DFT results

Formula  Space group  System  Functional  Remark  Result
In$_{3}$Ga$_{4}$P$_{4}$As$_{3}$  R3m  point defect Sn$_{P}$ (next to 4 In), 1/12 substitution  LDA  doubtful: it includes the strain energy of another functional's geometry  ΔE$_{sub}$ 1.7 eV
YPt5As  P4/mmm  neutral Pt-on-As antisite, 28-atom cell  r²SCAN+D3(BJ)+SOC  -  density of states N(E) averaged over approximately E$_{F}$ ± 0.4 eV 0.401 states/eV per atom
Mg$_{3}$Al$_{2}$Si$_{3}$O$_{12}$  Ia-3d  neutral point defect Al$_{Si}$, 80-atom supercell, referenced to the pure elements  MACE-MPA-0 (machine-learned potential)  -  formation enthalpy 0.7 eV
SrAg$_{2}$InGa  Imm2  -  PBEsol  -  density of states N(E) averaged over approximately E$_{F}$ ± 0.4 eV 0.470 states/eV per atom
NbIrCo  P6$_{3}$/mmc  (11-20) slab, thickness t = 8.4 Å  SevenNet-0 (machine-learned potential)  -  surface energy 1.4 J m⁻²
Ti$_{3}$InS$_{6}$  R-3  -  r²SCAN  -  a-axis lattice constant 5.930 Å; unit-cell edge length c 22.90 Å
Co2Ni2InSb  P-6m2  (11-20) surface, 8.5 Å film  r²SCAN  not the ground state; doubtful  surface energy 1.1 J m⁻²
MnHfSb$_{2}$  P-3m1  (10-10) slab, thickness t = 13.7 Å  BLYP  -  electron work function 4.2 eV
CsMnInCl6  P312  -  PBEsol  -  E$_{form}$ -1.4 eV per atom
Al$_{7}$P$_{6}$As  R3m  neutral point defect V$_{Al}$ (site 6 of 7), 56-atom supercell, referenced to the pure elements  HSE06  doubtful: it includes the strain energy of another functional's geometry  formation enthalpy 5.7 eV
Re$_{4}$CrSi$_{3}$  I4/mcm  -  r²SCAN  -  E$_{form}$ -0.1 eV per atom
Sc$_{3}$Cu$_{2}$Al$_{7}$  C2/m  -  r²SCAN-L  -  density of states N(E) averaged over approximately E$_{F}$ ± 0.4 eV 0.409 states/eV per atom
TaIr$_{2}$Cu  I4/mmm  (100) slab, thickness t = 5.9 Å  r²SCAN+SOC  doubtful: it includes the strain energy of another functional's geometry  surface energy 3.0 J m⁻²
KLi2As  R-3m  Ge substituting for As, 1 in 16  PBEsol  -  calculated largest eigenvalue gap in the neighborhood of the Fermi level 0.234 eV; calculated gap between the highest occupied and lowest unoccupied levels 0.000 eV
Fe12GaSn  P2/m  -  r²SCAN  -  avg. distance from Ga to its 14 NNs 2.693 Å; avg. distance from Sn to its 14 NNs 2.740 Å
SnGeN$_{2}$  Ima2  point defect Bi$_{Sn}$, 1/8 substitution  LDA  doubtful  calculated largest eigenvalue gap in the neighborhood of the Fermi level 0.457 eV
SrMgAgAl2  Imm2  -  PBEsol  -  density of states N(E) averaged over approximately E$_{F}$ ± 0.4 eV 0.498 states/eV per atom
ScBr$_{2}$I  C2/m  point defect Y$_{Sc}$, 1/8 substitution  HSE06+D3(BJ)  -  calculated largest eigenvalue gap in the neighborhood of the Fermi level 3.474 eV; calculated gap between the highest occupied and lowest unoccupied levels 3.474 eV
PbSnSe$_{2}$  P4/nmm  (101) slab, thickness t = 8.0 Å  PBEsol  -  calculated band-gap energy 0.7 eV
In3Al5N6P2  P3m1  Ge substituting for Al (site 2 of 5), 1 in 15  AM05  -  density of states N(E) averaged over approximately E$_{F}$ ± 0.4 eV 0.093 states/eV per atom
SrMg$_{4}$Zn  Pmma  neutral point defect Zn$_{Mg}$ (next to 2 Zn), 24-atom supercell, referenced to the pure elements  HSE06  doubtful: it includes the strain energy of another functional's geometry  formation enthalpy 0.0 eV
VPt$_{2}$Pd$_{6}$  Fmmm  (100) slab, thickness t = 3.8 Å  r²SCAN  -  calculated band-gap energy 0.0 eV
CaH2O2  P-3m1  neutral H vacancy, 45-atom cell  optB88-vdW  -  total spin moment per cell 0.999 μB; max. atomic spin moment m$_{s}$ 0.660 μB
VNi$_{2}$Zn  P4/mmm  (110) slab, thickness t = 9.0 Å  LDA  -  electron work function 4.8 eV